r²SCAN+U run on Fe2PtO6 [Pnnm] finished: minimum iron–oxygen bond distance d_min = 1.89 Å, minimum platinum–oxygen bond distance d_min = 1.96 Å
r²SCAN+rVV10 run on NpB₂O₆ [C2] finished: minimum boron–oxygen bond distance d_min = 1.33 Å, minimum neptunium–oxygen bond distance d_min = 1.75 Å
r²SCAN+rVV10 run on CsCoAmSe₃ [Cmcm] finished: minimum cobalt–selenium bond distance d_min = 2.41 Å, minimum americium–selenium bond distance d_min = 2.87 Å, minimum cesium–selenium bond distance d_min = 3.56 Å
r2SCAN run on NaCe₃GeS₇ [P6₃] finished: minimum germanium–sulfur bond distance d_min = 2.19 Å, minimum sodium–sulfur bond distance d_min = 2.75 Å, minimum cerium–sulfur bond distance d_min = 2.91 Å
r²SCAN+rVV10 run on Rb₂BaCd₂Se₄ [C2/m] finished: minimum cadmium–selenium bond distance d_min = 2.58 Å, minimum barium–selenium bond distance d_min = 3.21 Å, minimum rubidium–selenium bond distance d_min = 3.54 Å
r²SCAN+rVV10 run on Y₈Ge₃PTe₄ [R3̄m] finished: minimum yttrium–germanium bond distance d_min = 2.87 Å, minimum yttrium–phosphorus bond distance d_min = 2.87 Å, minimum yttrium–tellurium bond distance d_min = 3.13 Å
r2SCAN run on V2Ni2Rh [C2/m] finished: minimum vanadium–nickel bond distance d_min = 2.51 Å, minimum vanadium–rhodium bond distance d_min = 2.53 Å
r2SCAN run on La₆Au₂N [P2₁/c] finished: minimum lanthanum–nitrogen bond distance d_min = 2.56 Å, minimum lanthanum–gold bond distance d_min = 3.07 Å
r2SCAN run on La₅Mg₂₄ [I4̄3m] finished: Mg–Mg nearest-neighbor distance = 2.95 Å, minimum lanthanum–magnesium bond distance d_min = 3.33 Å
r2SCAN run on Cs₂TlF₆ [Fm3̄m] finished: minimum thallium–fluorine bond distance d_min = 2.11 Å, minimum cesium–fluorine bond distance d_min = 3.25 Å
r2SCAN run on Zr₂V₄Zn₃C₃ [C2/c] finished: minimum vanadium–carbon bond distance d_min = 1.99 Å, minimum zirconium–carbon bond distance d_min = 2.32 Å, Zn–Zn nearest-neighbor distance = 2.62 Å
r2SCAN run on Na₃Pa₂TaN₆ [C2/m] finished: minimum tantalum–nitrogen bond distance d_min = 2.14 Å, minimum protactinium–nitrogen bond distance d_min = 2.29 Å, minimum sodium–nitrogen bond distance d_min = 2.55 Å
r2SCAN run on Ce₄N₂S₃ [C2/m] finished: minimum cerium–nitrogen bond distance d_min = 2.24 Å, minimum cerium–sulfur bond distance d_min = 2.88 Å
r²SCAN+U run on KMgFe(PO₄)₂ [P2₁/c] finished: minimum phosphorus–oxygen bond distance d_min = 1.52 Å, minimum iron–oxygen bond distance d_min = 1.91 Å, minimum magnesium–oxygen bond distance d_min = 2.01 Å, minimum potassium–oxygen bond distance d_min = 2.76 Å
r²SCAN+rVV10 run on La₆AsSe₂S₃ [C2/m] finished: minimum lanthanum–sulfur bond distance d_min = 2.92 Å, minimum lanthanum–arsenic bond distance d_min = 3.01 Å, minimum lanthanum–selenium bond distance d_min = 3.05 Å
r2SCAN run on Ce₃Pm₂HoN₆ [C2/m] finished: minimum cerium–nitrogen bond distance d_min = 2.48 Å, minimum holmium–nitrogen bond distance d_min = 2.48 Å, minimum promethium–nitrogen bond distance d_min = 2.55 Å